O vacancy near the amorphous ZrO2/amorphous Al2O3 interface, 0.1 Å from interface 1 in a-Al2O3, coordinated by 2 Al and 1 Zr | HSE06 (remark: one site in one model; includes a wider rearrangement of the stack; not converged with the cell's size; a lower structure may be missing; this method missed its lab check) | E_t − E_v (+2/0), a-ZrO2 4.10 eV | trap depth below the conduction band of amorphous ZrO2, +2/0 transition 0.96 eV | E_t − E_v (+2/0), a-Al2O3 4.15 eV | trap depth below the conduction band of amorphous Al2O3, +2/0 transition 1.29 eV
an O vacancy near the interface of amorphous ZrO2 on amorphous SiO2, 3.0 Å into the amorphous ZrO2 from interface 2, at a site bonded to 4 Zr | HSE06 (remark: one site in one model; a metastable level; the glass itself may hold the carrier; this method missed its lab check) | E_t − E_v (+1/0), a-ZrO2 4.39 eV | trap depth below the conduction band of amorphous ZrO2, +1/0 transition 0.67 eV | E_t − E_v (+1/0), a-SiO2 4.90 eV | trap depth below the conduction band of amorphous SiO2, +1/0 transition 2.57 eV